Simulation summary

Calculations on a neutral O vacancy in Ca2TiIrO6 [P21/c] (O-rich) with DFT-r2SCAN yield a formation enthalpy of 3.51 eV.
With r²SCAN+rVV10, we obtain for Mn2NbS6 [C2/m] an interlayer sliding barrier of 1.46 meV Å⁻² and an interlayer sliding barrier (at the harder gap if there are two) of 1.46 meV Å⁻².
With DFT-r2SCAN, we obtain for Ti4NiSi4 [Pnma] a ΔEf of -0.79 eV atom⁻¹.
Calculations on Cu2HgSnSe4 [I-4] with r²SCAN+rVV10 yield a theoretical VBM–CBM gap of 0.00 eV. Experimentally, Cu2HgSnSe4 (tetragonal, I-42m) has a band gap of 0.17 eV.